Computed values

At the HSE06 level, MgAlGaSe4 in P222 (superlattice period 1 + 1) shows a ΔEf of -1.02 eV per atom.
According to PET-MAD-S 1.6 (machine-learned potential), LaSc2Si in Cmcm has a ΔEf of -0.49 eV per atom.
At the r²SCAN level, Y3Sc3Zn2N2 in R-3m (superlattice period 2 + 2) shows a ΔEf of -0.99 eV per atom.
According to r²SCAN, NbRuO4 in Pmn21 (superlattice period 2 + 2) has a ΔEf of -2.11 eV per atom.
According to MS-B86bl, Cu2TlInSe4 in P2221 (superlattice period 2 + 2) (remark: doubtful: it includes the strain energy of another functional's geometry) has a ΔEf of -0.26 eV per atom.
At the r²SCAN level, Cr2Ru3Rh3Zn4 in Pmmm (2 + 2 superlattice) (remark: doubtful: it includes the strain energy of another functional's geometry) shows a ΔEf of -0.13 eV per atom.
According to r²SCAN, CuRuAl2 in P4/mmm (superlattice period 3 + 3) has a ΔEf of -0.51 eV per atom.
According to MS-PBEl, WNiRh in Amm2 (1 + 1 superlattice) (remark: doubtful: it includes the strain energy of another functional's geometry) has a ΔEf of -0.14 eV per atom.
At the r2SCAN+rVV10 level, MoWRhCo in Pmmm (superlattice period 2 + 2) shows a ΔEf of 0.01 eV per atom.
At the WC level, SrRhNiSb2 in P4/nmm (remark: doubtful: it includes the strain energy of another functional's geometry) shows a ΔEf of -0.65 eV per atom.
According to rSCAN, Ta3Ag in P4/mmm (remark: doubtful: it includes the strain energy of another functional's geometry) has a ΔEf of 0.22 eV per atom.
At the GGA-PBEsol level, ScTiAu2 in Pmm2 (superlattice period 1 + 1) shows a ΔEf of -0.59 eV per atom.
According to GGA-PBEsol, NbSnAs in P4/nmm has a ΔEf of -0.17 eV per atom.
According to r2SCAN-L, TaNbN2 in Pmma (1 + 1 superlattice) (remark: doubtful: it includes the strain energy of another functional's geometry) has a ΔEf of -1.24 eV per atom.
At the r²SCAN level, Er2SbSe in R-3m (remark: doubtful: the cells may be in different spin or electronic states, so their differences needn't come from the stated change) shows a ΔEf of -1.65 eV per atom.
According to r²SCAN, Ti2Ru3BiSb in R3m (superlattice period 2 + 2) has a ΔEf of -0.46 eV per atom.
According to GGA-PBEsol, TaNb2In in P2/m (superlattice period 1 + 1) has a ΔEf of 0.22 eV per atom.
At the r2SCAN+SOC level, ordered Ti3Te0.5S0.5 in C2/m (superlattice period 2 + 2) shows a ΔEf of -0.63 eV per atom.
According to r²SCAN, Ca2LaScCu2Se6 in P-1 (superlattice period 2 + 2) has a ΔEf of -1.68 eV per atom.
According to SG4, CdPbAsP in I212121 (superlattice period 1 + 1) has a ΔEf of 0.15 eV per atom.
At the GGA-PBEsol level, ZrV2Mn in P4/mmm shows a ΔEf of -0.01 eV per atom.
According to r²SCAN, BaSrHgSn in P4/mmm (2 + 2 superlattice) has a ΔEf of -0.68 eV per atom.
At the BEEF-vdW level, ordered Hf0.5Ti0.5Nb2 in Amm2 (superlattice period 1 + 1) (remark: doubtful: it includes the strain energy of another functional's geometry) shows a ΔEf of 0.07 eV per atom.
At the optB88-vdW level, Rh4CuAl3 in Pmmm (remark: doubtful: it includes the strain energy of another functional's geometry) shows a ΔEf of -0.83 eV per atom.
According to GGA-PBEsol, TiNbMoCu in Pmmm (1 + 1 superlattice) has a ΔEf of -0.07 eV per atom.
According to r²SCAN, MoWFe6 in Amm2 (1 + 1 superlattice) (remark: doubtful) has a ΔEf of 0.15 eV per atom.
At the r²SCAN level, Cs2Cd2SbBi in P4mm shows a ΔEf of -0.48 eV per atom.
According to MS1, Ba3PtPd4Au4 in P2 (superlattice period 2 + 2) (remark: doubtful: it includes the strain energy of another functional's geometry) has a ΔEf of -0.59 eV per atom.
According to SCAN+rVV10, Ca6S5 in C2/m (remark: doubtful: it includes the strain energy of another functional's geometry) has a ΔEf of -2.24 eV per atom.
At the rev-vdW-DF2 level, Ga4TeSeS2 in P3m1 (superlattice period 2 + 2) shows a ΔEf of -0.54 eV per atom.
According to LDA, Pd2AgSn in Fm-3m (remark: doubtful: it includes the strain energy of another functional's geometry) has a ΔEf of -0.38 eV per atom.
According to vdW-DF-C09, Lu3AlO in Pm-3m (remark: doubtful: it includes the strain energy of another functional's geometry) has a ΔEf of -1.44 eV per atom.